Computed values

transition-state theory on HSE06-D3(BJ)//r2SCAN+rVV10 gives the reaction WF6 → WF5* + F* at a full inhibitor layer of bis(dimethylamino)dimethylsilane (bound by SiMe2(NMe2)2 + H* → SiC4H12N* + C2H7N; 2.1 per nm²) on a-SiO<sub>2</sub> slab with 4.1 surface OH per nm² (supercell area 1.45 nm², p<sub>gas</sub> = 10 Pa) (remark: not checked against measurements; an unconfirmed saddle; one patch of a glass that a learned potential made; the slab has a lower form; with estimated vibrations) a log10 of the rate constant of the reaction from the adsorbed state in s⁻¹ (400 °C) of -1.7.